{"formula": "rhombohedral RhNb3(PO4)6", "sg": "R3", "xc": "DFT (r2SCAN)", "elastic stiffness C11 [GPa]": 127, "elastic stiffness C12 [GPa]": 18.9, "elastic stiffness C13 [GPa]": 46.2, "elastic stiffness C33 [GPa]": 78.3, "elastic stiffness C44 [GPa]": 56.1, "elastic stiffness C14 [GPa]": -11.4}
{"formula": "monoclinic Tl3Tb2YS6", "sg": "C2/m", "xc": "r2SCAN+rVV10 shifted to the HSE06 gap", "n (E ∥ a, λ = 589 nm)": 2.74, "refractive index along the b axis at 589 nm": 2.74, "n(589 nm, E ⊥ ab)": 2.83}
{"formula": "V2Fe3Al3", "sg": "Immm", "xc": "DFT (r2SCAN)", "volume per atom [Å3/atom]": 12.8}
{"formula": "InPuOTe2", "sg": "P4/nmm", "xc": "r2SCAN+rVV10", "N(EF) with SOC [per eV per atom]": 0.68}
{"formula": "cubic SrLaAuSn", "sg": "F-43m", "xc": "DFT (r2SCAN)", "calculated energy gap including spin-orbit interaction [eV]": 0.00}
{"formula": "monoclinic AgVBr4", "sg": "C2/c", "xc": "r2SCAN+U+rVV10", "vanadium site moment [Bohr magnetons]": 1.90}
{"formula": "tetragonal MgAu5Zn", "sg": "P4/mmm", "xc": "DFT (r2SCAN)", "real dielectric function ε1(633 nm)": -18, "Im(ε) at 633 nm": 7.7}
{"formula": "hexagonal LaCuSn", "sg": "P6_3/mmc", "xc": "DFT (r2SCAN)", "magnitude of the Cu quadrupole coupling constant [MHz]": 36.1, "highest pure quadrupole resonance frequency of copper [MHz]": 18.1, "EFG tensor eigenvalue Vzz for Sn [×10²¹ V/m²]": -3.04, "Sn-site field-gradient asymmetry parameter": 0.00}
{"formula": "hexagonal Sr7H12Cl2", "sg": "P-6", "xc": "DFT (r2SCAN)", "modulus of rigidity [GPa]": 29.0, "tensile modulus [GPa]": 70.3, "Poisson's ratio": 0.21, "density [g cm⁻³]": 3.42, "bulk modulus B [GPa]": 40.6, "universal elastic anisotropy (AU)": 0.01}
{"formula": "AuH3SBr3", "sg": "Pc", "xc": "r2SCAN+rVV10", "EFG tensor eigenvalue Vzz for S [×10²¹ V/m²]": -13.0, "S-site field-gradient asymmetry parameter": 0.25, "magnitude of the S quadrupole coupling constant [MHz]": 21.8, "highest pure quadrupole resonance frequency of sulfur [MHz]": 11.0}
{"formula": "hexagonal ZrIrGa", "sg": "P-62m", "xc": "DFT (r2SCAN)", "ΔHf [eV atom⁻¹]": -0.93}
{"formula": "YScAsSe", "sg": "R3m", "xc": "DFT (r2SCAN)", "yttrium 4d occupation number per atom": 2.1, "scandium 3d occupation number per atom": 1.8, "barycentre of the filled part of the Sc 3d band referenced to the Fermi energy [eV]": -2.97, "arsenic 4s occupation number per atom": 1.5, "barycentre of the filled part of the As 4s band referenced to the Fermi energy [eV]": -11.33, "arsenic 4p occupation number per atom": 4.0}
{"formula": "rhombohedral Y3Pd2Zn7", "sg": "R-3m", "xc": "DFT (r2SCAN)", "remark": "metallic, and in good metals electrons carry most of the heat", "Pugh's ratio B/G": 2.58, "longitudinal wave speed cL [km s⁻¹]": 4.36, "transverse elastic wave velocity vt [km s⁻¹]": 2.20, "average sound speed v_avg [km s⁻¹]": 2.47, "θ_Debye [K]": 281, "glass limit of κ_lat [W/m-K]": 0.71}
{"formula": "orthorhombic SmZn2", "sg": "Imma", "xc": "DFT (r2SCAN)", "modulus of rigidity [GPa]": 31.6, "tensile modulus [GPa]": 81.2, "Poisson's ratio": 0.29, "density [g cm⁻³]": 7.59, "bulk modulus B [GPa]": 62.0, "universal elastic anisotropy (AU)": 0.54}
{"formula": "Y4ZnBi", "sg": "F-43m", "xc": "DFT (r2SCAN)", "N(EF) with SOC [per eV per atom]": 0.48}
{"formula": "monoclinic InCl3", "sg": "C2/m", "xc": "r2SCAN+rVV10", "elastic stiffness C46 [GPa]": -1.3}